When intermetallic CaYRh₂In₄ [Amm2] is calculated with r²SCAN, the indium 5p occupation number per atom is 2.2 and the EF-referenced center of mass of the occupied In 5p partial DOS is -2.82 eV.

When zirconium zinc nitride (Zr₆ZnN) [P1̄] is calculated with r²SCAN, the CIE 1976 lightness is 79, the CIE 1976 a* coordinate is 1, the b* value is 1 and the C*ab is 1.

When cesium thallium nickel fluoride (Cs₂TlNi₂F₇) [I4/mmm] is calculated with HSE, the calculated smallest direct band-gap energy Eg,dir is 5.02 eV and the calculated band gap with SOC is 5.00 eV.

When intermetallic PdPt₉Al₂ [P4/mmm] is calculated with r²SCAN, the shortest Pt–Al bond length is 2.69 angstrom, the distance between nearest platinum atoms is 2.73 angstrom and the shortest Pd–Pt bond length is 2.77 angstrom.

We ran HSE on alpha-NH₄B₅O₆(OH)₄·2H₂O and found that its calculated electronic band gap is 7.53 eV.

When RbScGeTe₃ [P2₁/m] is calculated with r²SCAN+rVV10, the Sc quadrupolar coupling magnitude is 3.84 MHz, the highest zero-field quadrupole resonance frequency of the Sc nuclei is 0.783 MHz, the electric field gradient (EFG) Vzz at germanium nuclei is -5.89 ×10²¹ V/m², the quadrupole asymmetry parameter for germanium is 0.45, the Ge quadrupolar coupling magnitude is 27.9 MHz and the highest zero-field quadrupole resonance frequency of the Ge nuclei is 4.58 MHz.

When intermetallic Rb₂KBi [P6₃/mmc] is calculated with HSE, the calculated smallest direct band-gap energy Eg,dir is 0.46 eV and the calculated band gap with SOC is 0.00 eV.

When YFe₂Si₂B [P4/mmm] is calculated with r²SCAN, the shortest Fe–B bond length is 1.98 angstrom, the distance between nearest silicon atoms is 2.40 angstrom and the shortest Y–B bond length is 2.58 angstrom.